First-principles data

CsRb2V3F12 in P-1 was studied in r²SCAN+U, where its net magnetization equals 0.33 μ_B/atom.